First-principles data

When MgZr2In in No. 123 is calculated with PET-OMAD-S (machine-learned potential), the Voigt–Reuss–Hill shear modulus is 34.53 GPa, the E_VRH is 90.89 GPa, the stiffness matrix element C11 is 104.8 GPa, the stiffness matrix element C12 is 66.13 GPa, the stiffness matrix element C13 is 71.37 GPa and the stiffness matrix element C33 is 115.4 GPa.
We ran EAM (force field) on WCo4Pt in No. 216 and found that its Voigt–Reuss–Hill shear modulus is 79.62 GPa, its E_VRH is 214.5 GPa, its stiffness matrix element C11 is 317.3 GPa, its stiffness matrix element C12 is 191.7 GPa, its stiffness matrix element C44 is 93.30 GPa and its maximum phonon frequency at Γ (simulation cell) is 449.4 cm^-1.
We ran PET-OMAD-S (machine-learned potential) on BaPdRuSi2 in I-4m2 and found that its Voigt–Reuss–Hill shear modulus is 44.92 GPa, its E_VRH is 110.5 GPa, its stiffness matrix element C11 is 170.3 GPa, its stiffness matrix element C12 is 60.40 GPa, its stiffness matrix element C13 is 52.05 GPa and its stiffness matrix element C33 is 55.75 GPa.
We ran MACE-MPA-0 (machine-learned potential) on Y10BC in No. 11 (2/2 superlattice) and found that its Voigt–Reuss–Hill shear modulus is 21.91 GPa, its E_VRH is 56.39 GPa, its Voigt-Reuss-Hill Poisson ratio ν_VRH is 0.287, its longitudinal sound velocity vl (polycrystalline) is 4.053 km/s, its vt (polycrystal) is 2.216 km/s and its elastic Debye temperature θD is 241.5 K.
We ran MACE-MPA-0 (machine-learned potential) on fluorite-type PtAl2 in No. 225 and found that its Voigt–Reuss–Hill shear modulus is 36.96 GPa, its E_VRH is 100.3 GPa, its stiffness matrix element C11 is 152.6 GPa, its stiffness matrix element C12 is 99.71 GPa, its stiffness matrix element C44 is 46.23 GPa and its Voigt-Reuss-Hill Poisson ratio ν_VRH is 0.357.
We ran PET-OMat-S (machine-learned potential) on RbBaP in No. 216 and found that its Voigt–Reuss–Hill shear modulus is 7.04 GPa, its E_VRH is 19.22 GPa, its stiffness matrix element C11 is 43.81 GPa, its stiffness matrix element C12 is 13.86 GPa, its stiffness matrix element C44 is 4.02 GPa and its maximum phonon frequency at Γ (simulation cell) is 154.9 cm^-1.
We ran CHGNet 0.3.0 (machine-learned potential) on B4 MgS and found that its Voigt–Reuss–Hill shear modulus is 13.78 GPa, its E_VRH is 37.31 GPa, its stiffness matrix element C11 is 56.65 GPa, its stiffness matrix element C12 is 37.03 GPa, its stiffness matrix element C13 is 30.58 GPa and its stiffness matrix element C33 is 72.90 GPa.
We ran PBEsol on BaPb2 in P-3m1 and found that its Voigt–Reuss–Hill shear modulus is 16.60 GPa, its E_VRH is 42.72 GPa, its stiffness matrix element C11 is 65.68 GPa, its stiffness matrix element C12 is 23.94 GPa, its stiffness matrix element C13 is 24.00 GPa and its stiffness matrix element C33 is 37.11 GPa.
We ran SevenNet-0 (machine-learned potential) on NbIrCo2 in No. 40 and found that its Voigt–Reuss–Hill shear modulus is 50.10 GPa, its E_VRH is 139.6 GPa, its maximum phonon frequency at Γ (simulation cell) is 202.3 cm^-1, its Voigt-Reuss-Hill Poisson ratio ν_VRH is 0.393, its longitudinal sound velocity vl (polycrystalline) is 4.736 km/s and its vt (polycrystal) is 1.990 km/s.
When Co8NiPd in No. 59 (2/2 superlattice) is calculated with MACE-MPA-0 (machine-learned potential), the Voigt–Reuss–Hill shear modulus is 98.10 GPa, the E_VRH is 251.7 GPa, the Voigt-Reuss-Hill Poisson ratio ν_VRH is 0.283, the longitudinal sound velocity vl (polycrystalline) is 5.926 km/s, the vt (polycrystal) is 3.260 km/s and the elastic Debye temperature θD is 480.0 K.
We ran PET-OMAD-S (machine-learned potential) on Au2InSn in No. 164 (2/2 superlattice) and found that its Voigt–Reuss–Hill shear modulus is 22.88 GPa, its E_VRH is 62.96 GPa, its Voigt-Reuss-Hill Poisson ratio ν_VRH is 0.376, its longitudinal sound velocity vl (polycrystalline) is 3.125 km/s, its vt (polycrystal) is 1.394 km/s and its elastic Debye temperature θD is 166.8 K.
When LaRh2Si2N in No. 139 is calculated with SevenNet-l3i5 (machine-learned potential), the Voigt–Reuss–Hill shear modulus is 37.35 GPa, the E_VRH is 104.4 GPa, the stiffness matrix element C11 is 201.6 GPa, the stiffness matrix element C12 is 143.4 GPa, the stiffness matrix element C13 is 146.9 GPa and the stiffness matrix element C33 is 266.7 GPa.
When Hf8VMo in P21/m (2 + 2 superlattice) is calculated with MACE-MPA-0 (machine-learned potential), the Voigt–Reuss–Hill shear modulus is 35.48 GPa, the E_VRH is 96.35 GPa, the Voigt-Reuss-Hill Poisson ratio ν_VRH is 0.358, the longitudinal sound velocity vl (polycrystalline) is 3.556 km/s, the vt (polycrystal) is 1.674 km/s and the elastic Debye temperature θD is 204.4 K.
When Ca2Ni3CuSiGe in P3m1 (1 + 1 superlattice) is calculated with SevenNet-0 (machine-learned potential), the Voigt–Reuss–Hill shear modulus is 30.58 GPa, the E_VRH is 79.27 GPa, the stiffness matrix element C11 is 169.5 GPa, the stiffness matrix element C12 is 69.75 GPa, the stiffness matrix element C13 is 25.26 GPa and the stiffness matrix element C33 is 72.98 GPa.
We ran PET-OMAD-S (machine-learned potential) on MgAgAs in No. 129 and found that its Voigt–Reuss–Hill shear modulus is 27.38 GPa, its E_VRH is 73.05 GPa, its stiffness matrix element C11 is 125.1 GPa, its stiffness matrix element C12 is 28.37 GPa, its stiffness matrix element C13 is 60.95 GPa and its stiffness matrix element C33 is 112.7 GPa.
We ran rev-vdW-DF2 on Al2SeSBrCl in No. 6 (1/1 superlattice) and found that its Voigt–Reuss–Hill shear modulus is 13.68 GPa, its E_VRH is 34.86 GPa, its median energy of optical transitions is 6.912 eV and its Voigt-Reuss-Hill Poisson ratio ν_VRH is 0.274.
We ran PET-OMat-S (machine-learned potential) on BaMgBiH in P4/nmm and found that its Voigt–Reuss–Hill shear modulus is 17.38 GPa, its E_VRH is 42.60 GPa, its stiffness matrix element C11 is 64.01 GPa, its stiffness matrix element C12 is 17.21 GPa, its stiffness matrix element C13 is 20.35 GPa and its stiffness matrix element C33 is 22.38 GPa.
We ran PET-OMat-S (machine-learned potential) on FeNi5 in No. 65 and found that its Voigt–Reuss–Hill shear modulus is 97.44 GPa, its E_VRH is 248.6 GPa, its Voigt-Reuss-Hill Poisson ratio ν_VRH is 0.276, its longitudinal sound velocity vl (polycrystalline) is 5.959 km/s, its vt (polycrystal) is 3.316 km/s and its elastic Debye temperature θD is 495.7 K.
When TaNbNi3 in P4mm (1 + 1 superlattice) is calculated with MACE-MPA-0 (machine-learned potential), the Voigt–Reuss–Hill shear modulus is 71.00 GPa, the E_VRH is 187.2 GPa, the maximum phonon frequency at Γ (simulation cell) is 217.1 cm^-1 and the Voigt-Reuss-Hill Poisson ratio ν_VRH is 0.318.
We ran PBEsol on MnRhCoGa in No. 216 and found that its Voigt–Reuss–Hill shear modulus is 92.82 GPa, its E_VRH is 243.4 GPa, its stiffness matrix element C11 is 288.1 GPa, its stiffness matrix element C12 is 178.0 GPa, its stiffness matrix element C44 is 131.7 GPa and its Voigt-Reuss-Hill Poisson ratio ν_VRH is 0.311.
When LuHfMnNi2 in No. 59 (2/2 superlattice) is calculated with PET-OMat-S (machine-learned potential), the Voigt–Reuss–Hill shear modulus is 35.17 GPa, the E_VRH is 94.61 GPa, the Voigt-Reuss-Hill Poisson ratio ν_VRH is 0.345, the longitudinal sound velocity vl (polycrystalline) is 3.728 km/s, the vt (polycrystal) is 1.814 km/s and the elastic Debye temperature θD is 239.1 K.
When ordered BaLaCuSe1.5S1.5 in No. 2 (2/2 superlattice) is calculated with PET-MAD-S 1.6 (machine-learned potential), the Voigt–Reuss–Hill shear modulus is 24.22 GPa, the E_VRH is 61.73 GPa, the Voigt-Reuss-Hill Poisson ratio ν_VRH is 0.274, the longitudinal sound velocity vl (polycrystalline) is 3.936 km/s, the vt (polycrystal) is 2.195 km/s and the elastic Debye temperature θD is 240.0 K.
We ran SevenNet-l3i5 (machine-learned potential) on ordered MgZr0.5Ti0.5O3 in No. 146 (1/1 superlattice) and found that its Voigt–Reuss–Hill shear modulus is 71.82 GPa, its E_VRH is 186.7 GPa, its maximum phonon frequency at Γ (simulation cell) is 731.4 cm^-1, its Voigt-Reuss-Hill Poisson ratio ν_VRH is 0.300, its longitudinal sound velocity vl (polycrystalline) is 7.719 km/s and its vt (polycrystal) is 4.129 km/s.
We ran PET-OMat-S (machine-learned potential) on LaPdGe2Si in No. 107 and found that its Voigt–Reuss–Hill shear modulus is 42.59 GPa, its E_VRH is 110.9 GPa, its stiffness matrix element C11 is 145.6 GPa, its stiffness matrix element C12 is 62.18 GPa, its stiffness matrix element C13 is 71.48 GPa and its stiffness matrix element C33 is 138.2 GPa.